formula  space group  method  result
B2NSb  P-4m2  DFT (PBE)  density of states within about 0.2 eV of the Fermi level 0.341 states/eV per atom; mean Fermi velocity 6.454 10⁵ m/s
CN3Ta2W2  Imm2  DFT (r2SCAN)  density of states within about 0.2 eV of the Fermi level 0.247 states/eV per atom